crystal, space group, case, theory, remark, result
ferroelectric orthorhombic (Pca2_1) HfO₂ with 3.12% uncompensated oxygen vacancies (per O site), -, "(001) film strained -2% biaxially, Hf₃₂O₆₂ model cell, uniform switching in which each polar layer turns spacer and each spacer turns polar", PBEsol, not checked against measurements, "ferroelectric switching energy barrier 77.1 meV per formula unit; energy offset of the reversed-polarization state from the starting state, without dopant migration 9.8 meV per formula unit; spontaneous polarization Ps (half the switched charge along c) 60.9 μC/cm2"
tetragonal (P42/nmc) ZrO2 with Ba on 6.25% of the cation sites and Ta on 12.5% of the cation sites, -, "stress-free, one quasi-random Zr26Ta4Ba2O64 cell", r2SCAN+rVV10, "the tetragonal cell is distorted, and is tetragonal only on average", effective coordination number (ECN) of O 3.1; mean bond distance of O to its bonded neighbours 2.130 Å
hexagonal InN (P63mc) with S substituting for 6.25% of the N atoms (2.0×10²¹ cm⁻³), -, "periodic dopants in charge state q = 0, undoped lattice parameters from r2SCAN, w/o SOC", TASK on r2SCAN geometries, not checked against measurements, free-electron count per dopant 1
reaction Rh(acac)(CO)2* → Rh(CH3C(O)CHC(CH2)O)(CO)2* + H* on Rh(100), -, acac: acetylacetonate, rev-vdW-DF2, this method puts whole depositions too far uphill, reaction energy at infinite separation of the adsorbed species -0.14 eV
ordered ZnSe₀.₂₅S₀.₇₅, "P4̄3m, No. 215", "C interstitial defect, ordered phase of the alloy", HSE06, a lower state may be missing; this method missed its lab check on levels, ZPL energy for electron capture by the +1 charge state 1.85 eV; structural relaxation energy after a defect of charge +1 captures an electron 0.55 eV; average vibrational quantum for electron capture by a centre of charge +1 55 meV; lower-bound estimate of the Huang–Rhys parameter S for electron trapping in charge state +1 9.9; classical CC-diagram barrier to nonradiative electron trapping by a defect of charge +1 0.78 eV; peak photon energy emitted if electron capture by the +1 charge state is radiative 1.31 eV
monoclinic HfO₂, "P2₁/c, No. 14", "O-site S complexed with Hf-site Mg, charge +2, at a 3-fold site of O, C1 symmetry, local vibrational mode: the 2nd highest of 2, mainly a stretch of O-S", RPBE at r2SCAN's lattice, "its lab check passed, but had no case like this; may lie within the host's longitudinal optical band", harmonic vibrational frequency 808 cm^-1
bare (111) surface of cubic bixbyite In₂O₃, -, "etch step CCl4(g) → CCl3 (near the surface, with no covalent bond to it) + Cl (on 2 In), where the CCl3 is held as a cation (CCl4 breaking its C-Cl bond), simulation box with 1.78 nm² in-plane area", HSE06-D3(BJ)//r2SCAN+rVV10, not checked against measurements, "E(TS) − E(adsorbed reactants) 0.88 eV; ETS (relative to separated reactants) 0.02 eV; reverse activation energy 0.20 eV; overall reaction barrier, taken as the greatest climb from any state to one after it 0.88 eV"
MoSSe (S-Mo-Se upward) sliding atop MoSSe (Se-Mo-S upward) from AbA BcB to AbA CaC stacking, -, "εxx = εyy = +2%, atomic planes listed from the bottom, A/B/C for anions and a/b/c for cations", rev-vdW-DF2, the same calculation in r2SCAN+rVV10 missed its lab check; sensitive to the choice of valence shells, "domain wall (DW) width (shear type, Frenkel-Kontorova estimate) 3.42 nm"
ordered Hf₀.₅Zr₀.₅O₂, "Pc, No. 7", "Hf-site Y complexed with Hf-site Ga, polar orthorhombic phase, Hf and Zr in alternate (001) planes, charge -1, spin 1/2, about C1 symmetry, nucleus: O with 1 Zr at 2.06 Å, 1 Hf at 2.10 Å and 1 Y at 2.15 Å, 2.92 Å from the atom with the most spin", r2SCAN on HSE06 geometries, "a lower, rearranged state exists; in a test radical the isotropic part was over 25% off the all-electron value", isotropic hyperfine parameter a for ¹⁷O -5.45 MHz; uniaxial hyperfine constant b of the oxygen-17 nucleus (A∥ = a + 2b) -4.80 MHz
an Al vacancy near the interface of Al2O3 on Al0.25Ga0.75N(0001), -, "4.1 Å into the Al0.25Ga0.75N from interface 2, the N face, (000-1), of Al0.25Ga0.75N against Al2O3, at a site bonded to 4 N", HISS, one site in one model; the same calculation in HSE06 missed its lab check, 0/-1 CTL relative to the Al₀.₂₅Ga₀.₇₅N VBM 1.92 eV; -1/-2 CTL relative to the Al₀.₂₅Ga₀.₇₅N VBM 2.45 eV; -2/-3 CTL relative to the Al₀.₂₅Ga₀.₇₅N VBM 2.89 eV
the gas-phase ligand exchange SiF4 + Si(CH3)3(N(CH3)2) → SiF3N(CH3)2 + SiF(CH3)3, -, -, transition-state theory with Eckart tunneling on PBE0-D3(BJ)//ωB97X-D3(BJ), not checked against measurements, log₁₀[k∞(100 °C)/(cm³ molec⁻¹ s⁻¹)] -25.6; log₁₀[k∞(200 °C)/(cm³ molec⁻¹ s⁻¹)] -23.6; log₁₀[k∞(300 °C)/(cm³ molec⁻¹ s⁻¹)] -22.2; log₁₀[k∞(400 °C)/(cm³ molec⁻¹ s⁻¹)] -21.3
Ir(111)-(2×2) with 0.25 ML of O in fcc sites, -, "F atom (bonded to Ti, and to Ir of the surface; F-Ti 1.93 Å, F-surface Ir 2.14 Å) of intact adsorbed TiF4, surface coverage 0.98 nm⁻²", r2SCAN ΔSCF on r2SCAN+rVV10 geometries, "not checked against measurements; partly dissociated, with a bond stretched by over 18%; a bond of the surface opens", "F 1s binding energy shift relative to F bonded to Ti in gas-phase TiF₄ (work function of the adsorbate-free surface added) -3.49 eV; F 1s BE shift, initial-state part (adsorbate-free surface WF added, reference: F bonded to Ti in gas-phase TiF₄) -0.45 eV; F 1s BE shift due to final-state effects, referenced to F bound to Ti in TiF₄ vapor (WF of the adsorbate-free surface added to the BE) -3.04 eV"
yttrium at the Σ5 (001) twist grain boundary in face-centered cubic copper, -, solute concentration at the boundary of 1 atom/0.64 nm², PBEsol, the same calculation in r2SCAN missed its lab check, "E_seg at the most favorable segregation site, relative to a substitutional site in bulk Cu (negative if bound) -1.30 eV"
quartz (O₂Si), "P3₂21, No. 154", "O self-interstitial complexed with Si-site P, N↑ − N↓ equivalent to 1 μB at q = 0 and 0 μB at q = -1, higher-lying local minimum at q = -1", HISS, such values missed their lab check, "vertical photoluminescence energy for electron capture at charge 0 2.77 eV; vertical defect-to-conduction-band transition energy, initial charge -1 6.22 eV; photon energy of vertical emission on hole capture at charge -1, if radiative 2.75 eV; vertical optical ionization energy, hole to the valence band, initial charge state 0 6.20 eV"
first transition state in the aqueous cleavage of the Hf-N bond of HfF3-NH2 (a cluster model of the oxidised surface of a nitride of Hf) by HF2⁻, -, "3 further explicit waters, etchant at 1 mol/L, a path on which the metal first binds the new group; at this point: Hf-F forms and H transfer", ωB97M-V/SMD//B3LYP-D4, -, Wiberg bond index of the Hf–N bond to the leaving group 0.35; IAO charge on the central Hf atom 1.82 e; intrinsic atomic orbital (IAO) charge of the departing nitrogen -0.80 e; Wiberg bond index of the forming Hf–F bond 0.11
α-Al2O3, R-3c, "La on Al's site, net spin 2 μB at charge +2 and 1 μB at charge +1", r²SCAN, one charge would lose its carrier to a band; this method missed its lab check, E(+2/+1) - E_VBM -0.14 eV; E_CBM - E(+2/+1) 7.29 eV
amorphous 1:1:2 indium-gallium-zinc oxide, -, "O atom (bonded to 1 In and 2 Zn at 1.87 to 2.09 Å), quenched sample no. 8, free of defects", HSE06 on r2SCAN geometries, such values missed their lab check; a learned potential made the glass, ¹⁷O quadrupole coupling constant (C_Q) 5.19 MHz
amorphous In-Ga-Zn oxide (In:Ga:Zn = 3:2:1), -, "Zn atom (bonded to 5 O; 3.69 Å from the defect) at interstitial H (charge -1; as a hydroxyl; nearest metals In at 2.4 Å, Zn at 2.4 Å, In at 2.5 Å, Ga at 2.6 Å and In at 3.1 Å)", HSE06 on r2SCAN geometries, "such values missed their lab check; a learned potential made the glass; metals trap two of the electrons, and in HSE06 such forms are almost never as stable as charge +1", ⁶⁷Zn NMR quadrupolar coupling parameter C_Q 24.8 MHz
wurtzite AlN, "P6₃mc, No. 186", "Ti interstitial defect, q = +2, spin state 2S = 2", PBEsol, -, smallest eigenvalue of the on-site force-constant matrix of Ti 21.1 eV/Å²; Ti self-force constant in the principal direction of intermediate stiffness 25.0 eV/Å²; largest eigenvalue of the on-site force-constant matrix of Ti 25.3 eV/Å²
"5-atom Zn cluster on the β-Si₃N₄(101̄0) surface with NH₂ and NH groups at 4.5 and 4.5 per nm², respectively", -, "most stable structure located, not reacted with the substrate", rev-vdW-DF2, the same calculation in r2SCAN+rVV10 missed its lab check; may include a change of the surface itself, energy to remove one atom from the cluster as an isolated adatom 0.18 eV
amorphous In-Ga oxide (In:Ga = 1:2), -, "O atom (bonded to 1 In and 2 Ga; 2.96 Å from the defect) at an O vacancy holding one H (charge +1; as H on metal; the missing O was bonded to 1 In and 3 Ga; nearest metals Ga at 1.9 Å, Ga at 1.9 Å, Ga at 2.2 Å, In at 2.3 Å and Ga at 3.4 Å)", r²SCAN, "not checked against measurements; a learned potential made the glass; without the cell's charged background, about 0.2 eV higher per unit of positive charge; with the core hole its sign may differ", initial-state O 1s core-level binding energy shift relative to the O average in the defect-free film 0.12 eV; initial-state ΔBE(O 1s) vs. the same atom without the defect 0.30 eV
ordered In₀.₇₅Al₀.₂₅As, "P4̄3m, No. 215", "Al-site Rh, ordered phase of the alloy", DD-RSH-CAM, "a charge may not be stable; unreliable, as a larger cell changes the relaxation energy greatly", Franck-Condon shift dFC for capture of a hole by a center of charge -1 0.18 eV; mean phonon energy ħω for hole capture at q = -1 18 meV
CH₂CHCHC on η2-CuAl(001) with mixed Al/Cu termination (cell axes ordered b < c < a), -, -, r2SCAN+rVV10//rev-vdW-DF2, the same calculation in rev-vdW-DF2 missed its lab check, ΔE_form (ref. CH₄(g) and H₂(g)) 5.17 eV
the aqueous equilibrium [VO(H2O)5]²⁺ + HPO4²⁻ ⇌ [VO(HPO4)(H2O)4] + H2O, -, "ligand, in any protonation state: phosphate", ωB97M-V/SMD//B3LYP-D4 with 12 explicit outer waters, this method missed its lab check; the method's mean absolute error on like measurements is 2.5 log units; a structure keeps a stray imaginary mode, log stability constant (log₁₀ K) at 25 °C 6.6; standard Gibbs energy of reaction (ΔrG°) at 25 °C -37.4 kJ mol⁻¹